Calculated properties

According to r²SCAN, CaLa₂H₈ (Immm) has a heat of formation of -0.69 eV atom⁻¹.

According to r²SCAN, Cs₃BaMg₂H₉ (P3̄m1) has a heat of formation of -0.34 eV atom⁻¹.

At the r²SCAN level, MnFe₁₅ (Pm3̄m) shows a heat of formation of 0.03 eV atom⁻¹.

At the r2SCAN+rVV10 level, Cs₄Ce₃PuSe₈ (R3̄m) shows a heat of formation of -1.97 eV atom⁻¹.

According to r2SCAN+rVV10, KCu2ICl2 (P21/m) has a heat of formation of -1.04 eV atom⁻¹.

At the r²SCAN level, Y₄Ni₁₁In₂₀ (C2/m) shows a heat of formation of -0.36 eV atom⁻¹.

According to r2SCAN+rVV10, Cs₁₀O₃I₄ (I4/mmm) has a heat of formation of -1.48 eV atom⁻¹.

According to r2SCAN+U, NiIr₃O₆ (P2/m) has a heat of formation of -0.89 eV atom⁻¹.

According to r²SCAN, BaSrCuGe₃ (Fmmm) has a heat of formation of -0.61 eV atom⁻¹.

According to r²SCAN, Ce4C4Br3 (P-1) has a heat of formation of -1.16 eV atom⁻¹.

According to r²SCAN, Bi₃CmRu₄O₁₄ (R3̄m) has a heat of formation of -1.49 eV atom⁻¹.

According to r²SCAN, Ba₁₂SrAu₇ (R3̄) has a heat of formation of -0.57 eV atom⁻¹.

At the r²SCAN level, TiSn2 (I4/mcm) shows a heat of formation of -0.18 eV atom⁻¹.

At the r2SCAN+U level, A-site-ordered perovskite YCu₃Mn₄O₁₂ (Im3̄) shows a heat of formation of -1.86 eV atom⁻¹.

At the r²SCAN level, Sr₂Pd₄AuSb₃ (P4̄m2) shows a heat of formation of -0.78 eV atom⁻¹.

At the r²SCAN level, Sc₃FeAl₃Si₂ (P6̄2m) shows a heat of formation of -0.65 eV atom⁻¹.

At the r²SCAN level, Ti4NbFe (C2/m) shows a heat of formation of 0.01 eV atom⁻¹.

At the r²SCAN level, LaNi₄Zn₈ (I4/mmm) shows a heat of formation of -0.27 eV atom⁻¹.

According to r²SCAN, MgNi₉Ge₂ (P4/mmm) has a heat of formation of -0.17 eV atom⁻¹.

According to r²SCAN, Mg5Ga5Sn (P-6m2) has a heat of formation of -0.05 eV atom⁻¹.

At the r2SCAN+U level, AlVAsO₆ (P4₂nm) shows a heat of formation of -2.35 eV atom⁻¹.

At the r²SCAN level, AgAu₁₀Ga₂ (Fmmm) shows a heat of formation of -0.01 eV atom⁻¹.

At the r²SCAN level, GdMgCu (P-62m) shows a heat of formation of -0.17 eV atom⁻¹.

At the r²SCAN level, Ca₂Zn₇F₁₈ (P1̄) shows a heat of formation of -2.90 eV atom⁻¹.

At the r²SCAN level, Sc₂GaAl₂ (Amm2) shows a heat of formation of -0.56 eV atom⁻¹.

According to r2SCAN+U, ZnNiAu₂O₆ (C2/c) has a heat of formation of -0.57 eV atom⁻¹.

At the r²SCAN level, Nd₂Zn₃Ge₆ (Cmcm) shows a heat of formation of -0.45 eV atom⁻¹.

At the r2SCAN+U+rVV10 level, MnInBr₃ (Pnma) shows a heat of formation of -1.05 eV atom⁻¹.

At the r2SCAN+rVV10 level, Sr₂AlTe₄ (P2₁/m) shows a heat of formation of -1.32 eV atom⁻¹.

At the r2SCAN+rVV10 level, Bi2MgS4 (Fd-3m) shows a heat of formation of -0.75 eV atom⁻¹.

At the r²SCAN level, MnTi₃Se₆ (R3̄) shows a heat of formation of -1.27 eV atom⁻¹.

According to r2SCAN+U+rVV10, CsTlMoBr6 (P-31c) has a heat of formation of -1.04 eV atom⁻¹.